formula	case	method	remark	Ge-O distance at the transition state (a bond that the reaction forms) [Å]	O-H distance at the transition state (a bond that the reaction forms) [Å]	Si-H distance at the transition state (a bond that the reaction forms) [Å]	O-H distance at the TS (shorter of the two bonds cleaved) [angstrom]	O-H bond length at the saddle point, longer of two broken bonds [angstrom]	germanium–silicon separation in the transition state for the bond that breaks [angstrom]
H-terminated Si0.5Ge0.5(100)-(2×1) with one H per dimer atom	etch step (*Si)2(*SiH)Ge(OH) + H2O(g) + H2O(g) → (*Si)2Ge(OH)2 + *SiH2 + H2O(g) (H2O breaking the Ge-Si dimer bond, with a second H2O as the proton's relay), Ge site with initial bond lengths Ge-O 1.81 Å and Ge-Si 2.40, 2.41, 2.46 Å, breaking the 2.46 Å bond, 1.22 nm² cell	r2SCAN+rVV10	one random arrangement of the alloy; the saddle may be that of another motion	1.99	1.48	2.32	1.00	1.04	3.66